DFT results

Crystal & Symmetry & System & Theory & Remark & Result \\
\hline
wurtzite GaN & P63mc & B on Ga's site next to Mn on Ga's site, charge +1, spin 3/2, about C1 symmetry, nucleus: Mn with 4 N at 1.87 to 1.94 Å, part of the defect and with the most spin & PBEsol on HSE06 geometries & transition-metal guests' couplings missed their lab check; the orbital term is left out, and may be large & isotropic ⁵⁵Mn hyperfine coupling a -81.8 MHz; axial ⁵⁵Mn hyperfine coupling b (A∥ = a + 2b) -23.9 MHz \\
the reaction Ru(CH3)Cp(CO)2* → Ru(CH2)Cp(CO)2* + H* on Ru(0001) precovered with 1.9 (Cp) per nm² & - & 1.59 nm² cell & harmonic transition-state theory on RPBE//rev-vdW-DF2 & may be too fast, as any rise to the separated fragments isn't counted; the reactant is unbound in this method, so this means little & log10 of the forward rate constant in s⁻¹ (200 °C) 7.7; log10 of the forward rate constant in s⁻¹ (300 °C) 8.6; log10 of the forward rate constant in s⁻¹ (400 °C) 9.2 \\
a shorted capacitor of wurtzite Ga0.67Sc0.33N (0001) between B-ended TiB2(0001) electrodes & - & 8 cation planes thick, ordered alloy with zigzag chains of the rarer cation, AlB2-type TiB2 strained to fit the film, single domain & r2SCAN+rVV10 & not checked against measurements & lower principal strain of the electrode to fit the film (positive if tensile) -5.3 %; higher principal strain of the electrode to fit the film (positive if tensile) -5.3 % \\
bilayer GaSe-type Ga2SSe, AbbA BccB stacking, top layer flipped relative to the bottom one so that S faces S, top layer S-Ga-Ga-Se from the bottom & - & stacking sequence read from the bottom up, capital letters denote anions & r2SCAN+rVV10 & not checked against measurements & valence band maximum relative to the vacuum above (at 0.14 of the way from Γ to K) -5.848 eV; share of the valence band maximum on layer 1 from the bottom 50 %; share of the valence band maximum on layer 2 from the bottom 50 %; conduction band minimum relative to the vacuum above (at M) -3.652 eV; share of the conduction band minimum on layer 1 from the bottom 52 %; share of the conduction band minimum on layer 2 from the bottom 48 % \\